## W13Mo12Se24S26 (P-6, #174)
HSE06+D3 results
energy of formation: -0.8 eV per atom

## NaSrCa2Nb4O12 (Pm, #6)
r²SCAN results
energy of formation: -3.0 eV per atom

## Ba2AgBi (Fm-3m, #225)
HSEsol results
energy of formation: -0.8 eV per atom

## Sr2Hg2Nb3O10 (I4/mmm, #139)
r²SCAN+rVV10 results
energy of formation: -2.7 eV per atom

## Sr2Bi2ZnTi3O12 (Pc, #7)
r²SCAN results
energy of formation: -2.7 eV per atom

## LiSr2Ge3 (Fddd, #70)
r²SCAN+rVV10 results
energy of formation: -0.7 eV per atom

## Sc3MgIr4 (Im-3m)
r²SCAN results
energy of formation: -1.0 eV per atom

## TaRe2Mn (Fm-3m, #225)
r²SCAN results
energy of formation: -0.1 eV per atom

## Nb3VO8 (P-4m2, #115)
r²SCAN results
energy of formation: -2.7 eV per atom

## LiZn2Ge (F-43m, #216)
r²SCAN results
energy of formation: 0.0 eV per atom

## MgTaCoB6 (Pmma, #51)
r²SCAN results
energy of formation: -0.4 eV per atom

## WMo3As8Te8 (P3m1, #156)
vdW-DF3-opt2 results
energy of formation: -0.1 eV per atom